DFT results

K2TlCl3 (Immm), neutral Tl-on-K antisite, 30-atom cell, from the pure elements
functional: r2SCAN+rVV10
defect formation enthalpy ΔH$_f$: 2.22 eV

Lu$_2$O$_2$Se (P6$_3$/mmc), neutral V$_{Se}$ defect, 30 atoms per supercell, pure elements as reference
functional: PBEsol
defect formation enthalpy ΔH$_f$: 4.28 eV

Pt3Ag5 (P4/mmm), neutral Pt vacancy (next to 4 Ag and 8 Pt), 32-atom cell, Pt-rich
functional: r2SCAN+D3(BJ)-ATM
remark: doubtful
defect formation enthalpy ΔH$_f$: 0.92 eV

Nb2W3Mo2 (R-3m), neutral Mo-on-Nb antisite, 28-atom cell, from the pure elements
functional: LDA
remark: doubtful: it includes the strain energy of another functional's geometry
defect formation enthalpy ΔH$_f$: 0.35 eV

VMnGaC (P-3m1), neutral Vac$_{Mn}$ defect, 32 atoms per supercell, pure elements as reference
functional: MACE-MPA-0 (machine-learned potential)
defect formation enthalpy ΔH$_f$: 1.83 eV

Ti$_2$Mo$_2$S$_5$Te$_3$ (P3m1), neutral V$_{S}$ defect (site 4 of 5), 36 atoms per supercell, pure elements as reference
functional: PET-OMat-S (machine-learned potential)
remark: doubtful: it includes the strain energy of another functional's geometry
defect formation enthalpy ΔH$_f$: 3.16 eV

Ba$_2$HgPSb (P-1), neutral V$_{Hg}$ defect, 30 atoms per supercell, pure elements as reference
functional: r²SCAN
defect formation enthalpy ΔH$_f$: 1.38 eV

ScPt$_2$Zn$_3$ (P6/mmm), neutral Sc$_{Zn}$ defect, 36 atoms per supercell, pure elements as reference
functional: HSE06
remark: doubtful: it includes the strain energy of another functional's geometry
defect formation enthalpy ΔH$_f$: -0.23 eV

Cs$_3$CdBr$_5$ (I4/mcm), neutral V$_{Cs}$ defect (10-fold site), 36 atoms per supercell, pure elements as reference
functional: LDA
remark: doubtful: it includes the strain energy of another functional's geometry
defect formation enthalpy ΔH$_f$: 4.83 eV

LiSnAs (R-3m), neutral Sn$_{As}$ defect, 24 atoms per supercell, pure elements as reference
functional: PBEsol
remark: doubtful
defect formation enthalpy ΔH$_f$: 0.94 eV

Ba$_2$Ag$_2$Se$_3$ (P-1), neutral V$_{Se}$ defect (3-fold site), 28 atoms per supercell, pure elements as reference
functional: HSE06
remark: doubtful: it includes the strain energy of another functional's geometry
defect formation enthalpy ΔH$_f$: 3.20 eV

Lu$_3$AlO$_6$ (R-3), neutral Lu$_{i}$ defect, 40 atoms per supercell, pure elements as reference
functional: r2SCAN+D4
defect formation enthalpy ΔH$_f$: 5.23 eV

Sc$_5$TiRu$_6$ (Cmmm), neutral V$_{Ru}$ defect (next to 6 Ru, 7 Sc and 1 Ti), 36 atoms per supercell, pure elements as reference
functional: PBEsol
defect formation enthalpy ΔH$_f$: 1.36 eV

YCuAl$_2$ (C2/m), neutral O$_{i}$ defect, 36 atoms per supercell, pure elements as reference
functional: HSE06
remark: doubtful: it includes the strain energy of another functional's geometry
defect formation enthalpy ΔH$_f$: -3.52 eV

TiMn$_2$S$_6$ (P-3m1), neutral V$_{S}$ defect (site 2 of 3), 36 atoms per supercell, pure elements as reference
functional: r2SCAN+rVV10
defect formation enthalpy ΔH$_f$: 1.62 eV

La$_2$Cu$_3$PtGe$_4$ (P-4m2), neutral V$_{Ge}$ defect (site 1 of 3), 30 atoms per supercell, pure elements as reference
functional: PET-MAD-S 1.6 (machine-learned potential)
defect formation enthalpy ΔH$_f$: 1.03 eV

Cd2ZnS2Se (P3m1), neutral Se vacancy, 24-atom cell, from the pure elements
functional: LDA
remark: doubtful: it includes the strain energy of another functional's geometry
defect formation enthalpy ΔH$_f$: 2.59 eV

CaIrSn (P31m), neutral Ir vacancy (next to 3 Ca and 6 Sn), 27-atom cell, from the pure elements
functional: PET-OMat-S (machine-learned potential)
defect formation enthalpy ΔH$_f$: 1.36 eV

In$_7$AlP$_6$As$_2$ (R3m), neutral V$_{P}$ defect (site 6 of 6), 48 atoms per supercell, pure elements as reference
functional: r²SCAN
remark: doubtful
defect formation enthalpy ΔH$_f$: 2.77 eV

USbTe (P4/nmm), neutral Te vacancy, 24-atom cell, from the pure elements
functional: r²SCAN
remark: doubtful: it includes the strain energy of another functional's geometry
defect formation enthalpy ΔH$_f$: 3.45 eV

double perovskite Ca$_2$CoTeO$_6$, neutral V$_{O}$ defect (site 3 of 3), 40 atoms per supercell, pure elements as reference
functional: r²SCAN
defect formation enthalpy ΔH$_f$: 3.48 eV

La2CoPdC (P4/mmm), neutral Pd-on-Co antisite, 30-atom cell, from the pure elements
functional: MACE-MPA-0 (machine-learned potential)
defect formation enthalpy ΔH$_f$: 0.39 eV

RbTe (Pbam), neutral Rb interstitial, 32-atom cell, Te-rich
functional: HSE06
remark: doubtful: it includes the strain energy of another functional's geometry
defect formation enthalpy ΔH$_f$: 3.70 eV

Mg$_2$FeO$_4$ (I4$_1$/amd), neutral N$_{i}$ defect, 28 atoms per supercell, pure elements as reference
functional: r²SCAN
defect formation enthalpy ΔH$_f$: 1.38 eV